{"formula": "K2GeO3", "sg": "C2/c", "xc": "PBE", "mean distance from the Ge site to its 3 nearest neighbours [Å]": 1.716}